When a surface Hf atom (bonded to 6 O, and to O of the adsorbate; 1.9 Å below the adsorbate-free surface's top heavy atom; one of 2 alike) beside intact adsorbed tricarbonyl(1,3-cyclohexadiene)ruthenium on hydroxylated monoclinic HfO2(-111), with 2.3 terminal OH and 2.3 bridging OH per nm² (coverage 0.76 per nm²) is calculated with PBEsol ΔSCF on r2SCAN+rVV10 geometries (remark: its lab check passed, but had no case like this; less sure for a transition metal in a compound), the Hf 4f7/2 CLS relative to the substrate component is 0.20 eV.
When NH$_{3}$ adsorbed on fluorinated wurtzite ZnO(0001), with 5.6 bridging F per nm² (coverage 0.92 per nm², intact) is calculated with r2SCAN+rVV10 (remark: the slab has an unscreened polarization field; a bond of the surface opens), the shortest bond length between an N atom of the adsorbate and an Zn atom of the surface is 2.07 Å, the shortest hydrogen bond donated by the adsorbate's N-H group, H···F distance is 1.94 Å and the maximum change in N–H bond length upon adsorption is 0.014 Å.
When the reaction Al(C2H5)2* + RuCl2(CO)3* → Al(C2H5)2Cl* + RuCl(CO)3* on Al-terminated RuAl(100) is calculated with harmonic transition-state theory on optB88-vdW//rev-vdW-DF2 (remark: the same calculation in rev-vdW-DF2 missed its lab check on barriers; close to its periodic image, so may depend on the cell's size; no saddle, as the path falls straight to the products), the log10(k$_{f}$/s⁻¹) at 200 °C, per site at unit coverages is 7.7, the log10(k$_{f}$/s⁻¹) at 300 °C, per site at unit coverages is 8.2, the log10(k$_{f}$/s⁻¹) at 400 °C, per site at unit coverages is 8.6 and the log10 of the site-normalized backward rate constant in s⁻¹ at unit coverages, 300 °C is -0.9.
When an O atom (bonded to C, and to 3 Mo of the surface) of intact adsorbed hexafluoroacetylacetone (enol) on p(2×1)-O/Mo(110) (0.5 ML, threefold hollow) (coverage 0.89 per nm²) is calculated with RPBE ΔSCF on r2SCAN+rVV10 geometries (remark: its lab check passed, but had no case like this; at best metastable, as a reacted form is lower), the O 1s core-electron binding energy (CEBE) from E$_{F}$ on a scale anchored to one measured line is 532.18 eV.
We ran RPBE on the (321) twin boundary in θ-CuAl2 (remark: not checked against measurements) and found that its W$_{sep}$ is 1.79 J/m2.
We ran RPBE//rev-vdW-DF2 on NH* + * → H* + N* on Si-terminated Mo$_{3}$Si(110), with * a surface site and found that its barrier height from the adsorbed reactant to the transition state is 1.43 eV.
When a Zn atom (bonded to 4 O at 1.88 to 2.37 Å) in a-InGaZnO$_{4}$ at a low density of 5.24 g/cm³ (defect-free, quenched sample 7) is calculated with r2SCAN (remark: such values missed their lab check; a learned potential made the glass), the ⁶⁷Zn C_Q is 49.7 MHz and the electric field gradient asymmetry parameter is 0.12.
When the reaction [CH3O3S]* + HfCl4 → Cl* + [CH3O3S]HfCl3 at a full inhibitor layer of methanesulfonic acid (bound by MeSO3H + OH* → CH3SO3* + H2O; 3.4 per nm²), less one molecule per cell, on a-SiO$_{2}$ (4.1 OH/nm²) (1.45 nm² cell) is calculated with rev-vdW-DF2//r2SCAN+rVV10 (remark: not checked against measurements; an unconfirmed saddle; one patch of a glass that a learned potential made; the slab has a lower form), the ΔE$_{TS}$ (vs. separated reactants) is 0.07 eV and the E$_{TS}$ − E$_{IS}$, with the adsorbed state as initial state (IS) is 0.97 eV.
When polar o-HfO$_{2}$ with 12.5% of the cations replaced by Ti ((001) film at -2% biaxial strain, one quasi-random Hf28Ti4O64 cell, single domain, axis 1 the long one and 3 along the polarization as counted from fluorite) is calculated with PBEsol (remark: not checked against measurements), the e$_{33}$ is -0.64 C/m², the e$_{31}$ is -1.22 C/m², the e$_{32}$ is -1.64 C/m², the e$_{15}$ is -0.13 C/m² and the e$_{24}$ is 0.95 C/m².
We ran RPBE//r2SCAN+rVV10 on the reaction MoF6 → MoF5* + F* on W(110) with a (2×1) overlayer of 0.5 ML O in threefold hollow sites (1.13 nm² cell) (remark: r2SCAN+rVV10 missed its lab check on barriers) and found that its ΔE$_{TS}$ (vs. separated reactants) is 0.35 eV.
We ran rev-vdW-DF2 on Ta((CH3)3CN)(HN(CH3)2)(N(CH3)2)N adsorbed on N-terminated ε-TaN(10-11) (remark: this method missed its lab check) and found that its formation energy w.r.t. Ta(s) + CH$_{4}$(g) + NH$_{3}$(g) + H$_{2}$(g) is 1.09 eV.
When a C atom (in C10H10ClHf; bonded to H, 2 C and Hf, and to Ru of the surface; one of 2 alike) of reacted HfCp2Cl2 (split into C10H10ClHf (on Ru) and Cl (on Ru)) on clean (0001) surface of ruthenium (coverage 0.99 per nm²) is calculated with RPBE ΔSCF on r2SCAN+rVV10 geometries (remark: its lab check passed, but had no case like this; other products may be lower), the C 1s core-electron binding energy (CEBE) from E$_{F}$ on a scale anchored to one measured line is 284.58 eV.
We ran r2SCAN-D4//ωB97X-D3(BJ) on the BeH + H⁻ channel of DEA to gaseous BeH$_{2}$ (remark: not checked against measurements) and found that its thermodynamic threshold (T = 0 K) is 3.09 eV.
When an O atom (neighbours In at 2.08 Å (which has 6 O), In at 2.18 Å (6 O), In at 2.26 Å (6 O), In at 2.63 Å (5 O); 2.6 Å from the defect) at an O vacancy (charge 0; the missing O was bonded to 2 In and 1 Zn; nearest metals In at 1.7 Å, In at 1.9 Å, Zn at 2.1 Å, In at 3.4 Å and In at 3.5 Å) in amorphous oxide with a metal composition of In:Ga:Zn = 10:1:1 is calculated with HSE06 on r2SCAN geometries (remark: such values missed their lab check; a learned potential made the glass; it may ionize in a larger cell), the electric quadrupole coupling constant C_Q of the O-17 nucleus is 1.13 MHz and the electric field gradient asymmetry parameter is 0.38.
We ran PBE0-D3(BJ) on the gas-phase reaction BiH2Ph → BiH + C6H6 and found that its magnitude of the imaginary frequency at the transition state is 987 cm-1, its R$_{TS}$(Bi-H) for bond breaking is 1.867 Å, its R$_{TS}$(Bi-C) for bond breaking is 2.351 Å and its d(C-H) of the forming bond in the transition state is 1.489 Å.
When the second intermediate in the aqueous cleavage of the Si-Si bond of SiH(OH)-SiH2 in the ring SiH(OH)(SiH2)3 (a cluster model of amorphous silicon) by F⁻ (3 further explicit waters, etchant at 1 mol/L, associative path; at this point: with the bond broken and a new group on the center) is calculated with ωB97M-V/SMD//B3LYP-D4, the IAO partial charge of the central Si is 1.27 e, the intrinsic atomic orbital (IAO) charge of the departing silicon is -0.36 e and the WBI(Si–F, new bond) is 0.59.